Calculated properties

| Formula | Symmetry | System | Functional | Remark | Result |
|---|---|---|---|---|---|
| HfO2 in the tetragonal P42/nmc phase with 3.12% barium and 6.25% tantalum substitution on the cation sublattice | - | 0 GPa, Hf29Ta2BaO64 quasirandom supercell, single configuration | DFT-r2SCAN | the same calculation in r2SCAN+rVV10 missed its lab check; the tetragonal cell is distorted, and is tetragonal only on average | energy difference from the polar Pca2_1 phase, E − E(Pca2_1) 46.2 meV per formula unit |
| α-Al2O3 | R-3c | N on O's site next to Si on Al's site, charge +1, spin 1/2, about C1 symmetry, nucleus: Al with 5 O at 1.86 to 1.97 Å and 1 N at 1.93 Å, 1.93 Å from the atom with the most spin | DD-PBE0 on HSE06 geometries | - | ²⁷Al CQ -3.00 MHz; local spin population from Voronoi analysis 0.001 electrons |
| ordered Hf0.5Zr0.5O2 | Pc | pair made of O-site F and O-site F (F_O–F_O), polar orthorhombic phase, Hf and Zr in alternate (001) planes, charge +1, spin 1/2, on the O site with 1 Hf and 2 Zr at a mean 2.11 Å and the O site with 2 Hf and 1 Zr at a mean 2.11 Å, about C1 symmetry, nucleus: F with 2 Hf at 2.14 to 2.28 Å and 1 Zr at 2.33 Å, part of the defect, 2.33 Å from the atom with the most spin | DFT-HSE06 | this charge is never the stable one | local spin population from Voronoi analysis 0.011 electrons |
| Ru cluster of 2 atoms on the Si(111) surface, each top Si site bearing a single CH3 | - | most stable cluster geometry obtained, surface reaction not included | r2SCAN+rVV10 | this method missed its lab check; an atom lies within the surface; the lowest form lies wholly beneath the top layer; the flat form isn't level | formation energy per metal atom (reference: bulk metal) 1.46 eV; binding energy per atom relative to free atoms (positive = bound) 5.21 eV |
| amorphous Si3N4 with 4.3 NH2 and 4.3 NH per nm² | - | O atom (in a molecule with no bond to the surface; bonded to C; accepting an H bond from N) of intact adsorbed acetic acid, coverage 0.86 per nm² | HSE06 ΔSCF on r2SCAN+rVV10 geometries | its lab check passed, but had no case like this; one small patch, and a learned potential made the glass; the surface is metastable, as it has a lower form | O 1s core-level binding energy (CLBE, from the surface's pre-adsorption vacuum level, aligned to one measured peak) 535.91 eV |
| borosilicate glass with four B to 15 Si (modelled as Si30B8O72) | - | reaction Si-O + HCl → Si-Cl + H-O of one molecule with one Si-O bond, at one 1.62 Å bond picked for a low transition state, with the attacked Si bonded to 4 O, and the leaving O to 1 B and 1 Si at an angle of 136° to the bond | r2SCAN+rVV10 | barely checked against measurements; the glass is a bond-switching model; probably about 0.2 eV too low, to judge by coupled cluster on molecules | E(TS) − E(free molecule) − E(empty glass) 0.75 eV; activation barrier ΔE‡ referenced to the molecule's most stable precursor state at the bond 1.09 eV |
| reaction CH3CH(CH2)CH3* → CH3C(CH2)CH3* + H* on Al-terminated D023-ZrAl3(110) | - | - | rev-vdW-DF2 | not checked against measurements | ΔE_rxn (species adsorbed separately) 0.12 eV |
| Si–O bond-breaking reaction in NH3-assisted aqueous hydrolysis of a low-k organosilicate, modeled by the Si(CH3)(OH)2-OSi(OH)3 cluster | - | with 3 extra explicit water molecules and 1 M etchant, via an associative route | LC-ωPBE-D3(BJ)/SMD//B3LYP-D4 | this method missed its lab check | complexation free energy at 25 °C (reactant complex minus separated reactants) 7.9 kJ mol⁻¹; Gibbs energy of activation Δ‡G for TS1 measured from the isolated reactants (formation of the Si-O bond, 25 °C) 68.5 kJ mol⁻¹; G(adduct intermediate) − G(separated reactants) at 25 °C 60.3 kJ mol⁻¹; Gibbs energy at 25 °C of the second transition state, where the silicon–oxygen bond breaks, referenced to infinitely separated reactants 73.0 kJ mol⁻¹; free energy of the product complex with respect to the isolated reactants at 25 °C 26.0 kJ mol⁻¹ |
| In2O3 | Ia-3 | cubic bixbyite, relaxed uniaxial tension in the [111] direction | DFT-r2SCAN | - | length of the most stretched In–O bond at 0% tensile strain 2.228 Å; length of the most stretched In–O bond at 1% tensile strain 2.247 Å; length of the most stretched In–O bond at 2.5% tensile strain 2.276 Å; length of the most stretched In–O bond at 5% tensile strain 2.335 Å; length of the most stretched In–O bond at 7.5% tensile strain 2.410 Å; length of the most stretched In–O bond at 10% tensile strain 2.507 Å |
| polar orthorhombic HfO2 (space group Pca2_1) with 6.25% of the cations replaced by La and 6.25% by Nb | - | Hf28La2Nb2O64 SQS (one configuration), (001) film strained biaxially by 0%, collective polarization reversal, anions crossing the cation planes, Pbcm-mediated | r2SCAN+rVV10 | this method missed its lab check; real films switch at far lower fields | intrinsic coercive field from the maximum slope of the switching path, forward 17.0 MV/cm; Ec (intrinsic, max. path slope, backward) 16.3 MV/cm |
| C on Si's site near the interface of SiO2 on the polar faces of 4H-SiC | - | 0.9 Å into the amorphous SiO2 from interface 2, the C face, (000-1), of 4H-SiC against SiO2, at a site bonded to 1 C + 3 O | DFT-HSE06 | one site in one model; one charge is only metastable; this method missed its lab check; includes rebonding | vertical -2-to--1 level measured from the valence band maximum of 4H-SiC 2.37 eV; reorganisation energy released in charge state -1 after vertical charge transition from -2 1.47 eV; ΔQ = (Σ mi ΔR_i²)^½ between charge states -1 and -2 2.1 amu^½ Å |
| MoF5–F bond-breaking step MoF6* → MoF5* + F* on Si-terminated Mo3Si(110) with 3.0 N(CH3)2 nm⁻² preadsorbed | - | supercell area of 1.35 nm² | harmonic transition-state theory on rev-vdW-DF2 | this method missed its lab check on clean surfaces' barriers; the layer rearranges into a higher form than its reference, and a lower one may exist; may be too fast, as any rise to the separated fragments isn't counted | log10(kf/s⁻¹) at 200 °C 6.3; log10(kf/s⁻¹) at 300 °C 7.3; log10(kf/s⁻¹) at 400 °C 8.0 |
| amorphous In-Ga-Zn oxide (In:Ga:Zn = 1:4:1) | - | Ga atom (bonded to 4 O; 3.86 Å from the defect) at interstitial H (charge -1; as a hydroxyl; nearest metals Ga at 2.5 Å, In at 2.7 Å, In at 2.8 Å, In at 3.2 Å and Ga at 3.2 Å) | LAK on r2SCAN geometries | such values missed their lab check; a learned potential made the glass; metals trap two of the electrons, and in HSE06 such forms are almost never as stable as charge +1 | ⁷¹Ga quadrupolar coupling constant C_Q 13.9 MHz |
| bare Ir(111) surface | - | surface Ir atom (bonded to 9 Ir, and to O of the adsorbate; 0.1 Å above the adsorbate-free surface's top heavy atom; one of 3 alike) beside the adsorbed product of the step OH* → O* + H* (earlier: OH is adsorbed alone), surface concentration Γ = 0.98 nm⁻² | r2SCAN+rVV10 | the product may have lower forms | Ir-Ir bond length (min) 2.68 Å; maximum bond distance r_max(Ir–Ir) 2.77 Å; d(Ir–O_ads) 2.04 Å |
| ZnO | - | pair made of O-site S and a Zn vacancy (S_O–V_Zn), Q = -1, S = 1/2, point group ~Cs | PBEsol on HSE06 geometries | this charge is never the stable one | total net spin on oxygen atoms 0.51 electrons; total net spin on sulfur atoms 0.37 electrons; total net spin on zinc atoms 0.13 electrons |
| monoclinic HfO2 | - | pair made of Hf-site Zr and interstitial Cu (Zr_Hf–Cu_i), net charge -1 e | DFT-r2SCAN | - | atoms-in-molecules (AIM) charge of one oxygen atom 1.7 Å from the defect's center -1.27 e; atoms-in-molecules (AIM) charge of one oxygen atom 2.1 Å from the defect's center -1.29 e; O Bader charge (mean of 2 atoms, 2.3 Å from defect centre) -1.36 e; atoms-in-molecules (AIM) charge of one hafnium atom 2.6 Å from the defect's center 2.47 e; atoms-in-molecules (AIM) charge of one hafnium atom 2.8 Å from the defect's center 2.57 e; atoms-in-molecules (AIM) charge of one oxygen atom 2.8 Å from the defect's center -1.29 e |